First-principles data

PBEsol run on MgLaZn [P6̄2m, #189] (remark: without LO-TO splitting) finished: highest Γ-point phonon frequency = 259 cm⁻¹